Calculated properties

compound & method & O adsorption energy at 1/4 ML [eV] & O adsorption energy from 1/4 to 1/2 ML [eV] & O adsorption energy from 1/2 to 1 ML [eV] \\
\hline
oxygen on the (111) face of aluminum with a layer of molybdenum just beneath the top atomic layer & r2SCAN (VASP, free layers: 2, k points: 12, layers: 4) & -4.31 & -4.62 & -5.41 \\